Simulation summary

tetragonal ScGaN2 (P4/mmm), keeping the ScAlN2 lattice | LDA | bulk elastic modulus: 280 GPa